{"compound": "TlHg2UF6", "space_group": "Fm-3m", "method": "r2SCAN+U", "electron density-of-states effective mass [m0]": 38, "CB effective density of states at 300 K [cm⁻³]": 5.9e+21, "gap to the next-higher conduction band in the same spin channel [eV]": 0.00, "absolute energy difference between the majority- and minority-spin conduction band edges [eV]": 0.07, "hole effective mass [m0]": 6.3, "m*_DOS,h [m0]": 5.6}
{"compound": "Sr2Bi2O5", "space_group": "Ima2", "method": "DFT-r2SCAN", "electron density-of-states effective mass [m0]": 1.6, "CB effective density of states at 300 K [cm⁻³]": 5e+19, "energy separation between the two lowest conduction bands [eV]": 0.40, "hole effective mass [m0]": 0.54, "m*_DOS,h [m0]": 0.54, "effective valence band density of states (300 K) [cm⁻³]": 9.8e+18}
{"compound": "Cs2LiScCl6", "space_group": "Fm-3m", "method": "r2SCAN+rVV10", "electron density-of-states effective mass [m0]": 13, "CB effective density of states at 300 K [cm⁻³]": 1.1e+21, "energy separation between the two lowest conduction bands [eV]": 0.00, "hole effective mass [m0]": 2.0, "m*_DOS,h [m0]": 7.7, "effective valence band density of states (300 K) [cm⁻³]": 5.4e+20}
{"compound": "O10P2Sn2Zn", "space_group": "Fdd2", "method": "DFT-r2SCAN", "electron density-of-states effective mass [m0]": 0.43, "CB effective density of states at 300 K [cm⁻³]": 7e+18, "energy separation between the two lowest conduction bands [eV]": 1.73, "hole effective mass [m0]": 13, "m*_DOS,h [m0]": 15, "effective valence band density of states (300 K) [cm⁻³]": 1.5e+21}